Task: estimate the DFT-LDA result for Pca2_1 ZrO2:(Al,Y) with 6.25% Al and 6.25% Y on the cation sublattice and 3.12% charge-compensating V_O on the O sublattice (stress-free, one quasi-random Zr28Al2Y2O62 cell, single domain, axis 1 the long one and 3 along the polarization as counted from fluorite) (remark: not checked against measurements; a more distorted form of the stress-free polar phase is lower).
Answer: d33 -5.8 pm/V, d31 -1.0 pm/V, d32 -1.9 pm/V, d15 -2.3 pm/V, d24 11.7 pm/V and d33,f (clamped film, along c) -6.72 pm/V

Q: What does r²SCAN give for wurtzite Al0.75Sc0.25N alloyed with Ga at 8.33% of the cation sites (stress-free, one quasi-random Al32Sc12Ga4N48 cell, single domain) (remark: the same calculation in r2SCAN+rVV10 missed its lab check)?
A: The d33 is 12.6 pm/V, the d31 is -4.8 pm/V, the d15 is -2.5 pm/V and the d33,f (clamped film, along c) is 7.96 pm/V.